AM05 run on hexagonal In1 Mg6 Sn1 (No. 187) finished: N(E) within ~0.2 eV of EF = 0.379 states/eV per atom
r2SCAN run on RbAgGaF6 (C2) (remark: doubtful: the average over energy may be far from the value at the Fermi level itself, and can even change the other way) finished: N(E) within ~0.2 eV of EF = 0.613 states/eV per atom
HSE06 run on tetragonal Al1 Cr1 Mn1 (No. 129) finished: N(E) within ~0.2 eV of EF = 0.588 states/eV per atom, G_VRH = 141.6 GPa, E_VRH = 345.3 GPa, C11 = 408.6 GPa, C12 = 84.27 GPa, C13 = 131.8 GPa
PBEsol run on tetragonal Mo2 Rh3 Ru1 Si2 (No. 107), -1.6% uniaxial strain along [110] finished: N(E) within ~0.2 eV of EF = 0.459 states/eV per atom, strain energy Es = 4.856 meV/atom, uniaxial stress (+ tensile, − compressive) = -7.689 GPa
r2SCAN+SOC run on AuGeAs2 (C2/m), +1% biaxial strain in the (100) plane finished: N(E) within ~0.2 eV of EF = 0.301 states/eV per atom, Fermi-surface average of vF = 9.083 10⁵ m/s, strain energy Es = 1.974 meV/atom, direction-averaged in-plane stress σip (positive for tension) = 1.520 GPa
PBEsol run on Pt5SiAs (P4/mmm) finished: N(E) within ~0.2 eV of EF = 0.560 states/eV per atom
LDA run on tetragonal Pd1 V2 (No. 129) finished: N(E) within ~0.2 eV of EF = 0.918 states/eV per atom
r2SCAN run on AgPt2Ga (I4/mmm) finished: N(E) within ~0.2 eV of EF = 0.244 states/eV per atom, Fermi-surface average of vF = 10.33 10⁵ m/s, polarization-averaged intraband plasma energy = 7.075 eV, intraband plasma energy for polarisation parallel to the basal plane = 6.306 eV, intraband plasma frequency ωp (E ∥ c) = 8.404 eV, bulk resistivity × MFP, directional mean = 11.09 10⁻¹⁶ Ω m²
LDA (VWN) run on hexagonal Fe3 Pb1 Sn2 (No. 191) (remark: not the ground state) finished: N(E) within ~0.2 eV of EF = 0.989 states/eV per atom, spin polarization ratio near the Fermi energy = -25.50 %, maximum site-projected spin moment = 1.783 Bohr magnetons
PBEsol run on cubic Au1 Mo1 Zr2 (No. 225) finished: N(E) within ~0.2 eV of EF = 0.779 states/eV per atom, Fermi-surface average of vF = 4.275 10⁵ m/s, G_VRH = 52.67 GPa, E_VRH = 142.6 GPa, C11 = 210.8 GPa, C12 = 138.8 GPa
r2SCAN run on hexagonal YSi2, +1.6% uniaxial strain along [0001] finished: N(E) within ~0.2 eV of EF = 0.551 states/eV per atom, Fermi-surface average of vF = 7.369 10⁵ m/s, uniaxial stress (+ tensile, − compressive) = 1.911 GPa
PBEsol run on HfCo2Ag (P4/mmm), on the lattice of HfCo2Cu finished: N(E) within ~0.2 eV of EF = 0.759 states/eV per atom, Fermi-surface average of vF = 2.308 10⁵ m/s, spin polarization ratio near the Fermi energy = -73.42 %, maximum site-projected spin moment = 0.447 Bohr magnetons